Calculated properties

formula; symmetry; system; method; remark; result
Be2HgMgTe4; P-42m, No. 111; -; HSE06; -; "harmonic mean of the directional hole effective masses 0.265 mₑ; Voigt–Reuss–Hill shear modulus 23.65 GPa; aggregate Young's modulus Y (VRH) 60.99 GPa; ω_max(Γ) of the simulation cell 455.6 cm⁻¹; Poisson's ratio (Voigt–Reuss–Hill average) 0.289; longitudinal acoustic velocity (polycrystalline average) 3.774 km s⁻¹"
CaLiP; P-62m, No. 189; -; TASK; -; calculated smallest valence-to-conduction band gap at the same k-point 2.397 eV
InGaSSe; Pmn21; -; LDA; -; calculated band gap E_g 0.98 eV
Cl3HRb4; Cmmm, No. 65; under an applied pressure of 8 GPa; LDA; doubtful: it relaxed to a cell whose proportions differ from the given one's by over 8%; mean atomic volume 24.5 A^3/atom
Al5GaNi2Ru4; I4/mmm, No. 139; -; r²SCAN; -; bulk modulus B 202 GPa
Cu3GaMg4; P4/mmm, No. 123; -; MS-B86bl; doubtful: it includes the strain energy of another functional's geometry; formation energy per atom -0.10 eV atom⁻¹
Be2CdS2Se2Zn; C2, No. 5; -; PBEsol; -; "lowest ω_opt(Γ) (< 0 if imaginary) 86.82 cm⁻¹; direction-averaged optical dielectric constant 6.374; static refractive index n(0) averaged over directions 2.525"
Ag2Se2Sr; P-3m1, No. 164; -; HSE06; -; electron effective mass 0.14 mₑ
MgSe4Zn3; Pmm2, No. 25; -; PBEsol; -; formation energy per atom -0.79 eV atom⁻¹
F6InNaSn; P312, No. 149; -; r²SCAN; -; "lowest ω_opt(Γ) (< 0 if imaginary) 47.92 cm⁻¹; direction-averaged optical dielectric constant 2.400; static refractive index n(0) averaged over directions 1.549; birefringence (n_e − n_o) 0.023"
BPt2; P6_3/mmc, No. 194; +2.25% (0001) biaxial strain; r²SCAN; doubtful; strain energy per atom 12.29 meV atom⁻¹
S4Se2Sn3; P3m1, No. 156; -; r2SCAN+D3(BJ); -; mean atomic volume 24.1 A^3/atom
NbW; P4_2/mmc, No. 131; same cell size and shape as WMo; LDA; -; calculated band gap E_g 0.00 eV
Sn2GeSi; C2; +1.2% uniaxial strain along [100]; r²SCAN; -; mean atomic volume 27.8 A^3/atom
Ge2Pb2STe3; R3m, No. 160; -; MN12-SX; -; calculated smallest valence-to-conduction band gap at the same k-point 1.704 eV
GaAl2N3; Immm; -; PET-OMat-S+D3(BJ) (machine-learned potential); -; "κ_l,avg (300 K) 25.80 W m⁻¹ K⁻¹; direction-averaged lattice contribution to the thermal conductivity at 300 K with every element isotopically pure 26.00 W m⁻¹ K⁻¹"